Computed values

DFT-HSE06 gives Nb on La's site in rhombohedral LaAlO3 in R-3c a distance from the Nb atom to its nearest neighbour, O (charge +2) of 1.99 Å, a displacement of the Nb atom from the lattice site (charge +2) of 0.57 Å, a distance from the Nb atom to its nearest neighbour, O (charge +1) of 2.07 Å, a displacement of the Nb atom from the lattice site (charge +1) of 0.81 Å, a distance from the Nb atom to its nearest neighbour, O (charge 0) of 2.10 Å and a displacement of the Nb atom from the lattice site (charge 0) of 0.78 Å.
DFT-r2SCAN predicts that a Nb_{Pb} center in tetragonal lead titanate has a distance from the Nb atom to its nearest neighbour, O (charge +3) of 2.06 Å, a displacement of the Nb atom from the lattice site (charge +3) of 0.32 Å, a distance from the Nb atom to its nearest neighbour, O (charge +2) of 2.14 Å and a displacement of the Nb atom from the lattice site (charge +2) of 0.29 Å.